We ran LDA on r2SCAN+rVV10 geometries on a free-standing (001) film of 6 cation layers cut from antipolar orthorhombic (Pbca) Hf0.5Zr0.5O2 (indexed on a 10.0 × 5.2 × 5.1 Å cell, Hf and Zr in alternate planes, bare, doped with 1 Si for Hf per 53 Å² cell, dopants in the second cation layer) (remark: the same calculation in r2SCAN+rVV10 missed its lab check) and found that its E_seg (vs. middle of the slab, negative = favorable) is -1.040 eV per Si.